- hydroxylated (101) surface of α-cristobalite SiO2 with 4.9 single silanol groups nm⁻², etch step (*NH)2(*O)SiF + H2O(g) → (*NH)(*O)SiF(OH) + *NH2 (H2O breaking the Si-N back bond; NH in place of two of the site's O neighbours), 1.63 nm² cell: ωB97M-V//r2SCAN+rVV10 with a CCSD(T) cluster correction (remark: not checked against measurements) binding energy of the reactant on the surface before reaction (negative if bound) -0.58 eV, reaction energy referenced to the separated reactants -0.03 eV
- Si(100)-(2×1):H with one H on each dimer atom, etch step (*Si)2(*SiH)SiH + HCl(g) → (*Si)2SiHCl + *SiH2 (HCl breaking the Si-Si dimer bond), 1.18 nm² cell: r2SCAN+rVV10 (remark: not checked against measurements) binding energy of the reactant on the surface before reaction (negative if bound) -0.13 eV, reaction energy referenced to the separated reactants -0.94 eV
- hydrogen-terminated Si(001)-2×1 surface with one germanium atom just beneath the reaction site, reaction PH3(g) + H* → PH2* + H2(g) (exchange with a surface group; the two bonds swap partners) at a surface Si atom, 2.36 nm² cell: HSE06-D3(BJ)//r2SCAN+rVV10 (remark: not checked against measurements) pre-reaction adsorption energy, negative when bound -0.31 eV, energy of the separated products relative to the separated reactants -0.35 eV, E_rxn with the gaseous product still adsorbed, relative to the separated reactants -0.41 eV, energy needed to release the adsorbed product into the gas phase 0.06 eV
- H-terminated 4H-SiC(000-1) with bilayer steps, reaction NH3(g) + H* → NH2* + H2(g) (exchange with a surface group; the two bonds swap partners) at a surface Si atom at a step's edge, 2.62 nm² cell: rev-vdW-DF2//r2SCAN+rVV10 (remark: not checked against measurements) pre-reaction adsorption energy, negative when bound -0.21 eV, energy of the separated products relative to the separated reactants -0.34 eV, E_rxn with the gaseous product still adsorbed, relative to the separated reactants -0.40 eV, energy needed to release the adsorbed product into the gas phase 0.06 eV
- Cl-covered Ge(111), reaction SiH3(g) + Cl* → SiH3Cl(g) (abstraction by a radical) at a surface Ge atom, 1.25 nm² cell: HSE06-D3(BJ)//r2SCAN+rVV10 with a ωB97M-V cluster correction (remark: not checked against measurements) pre-reaction adsorption energy, negative when bound -0.18 eV, energy of the separated products relative to the separated reactants -1.18 eV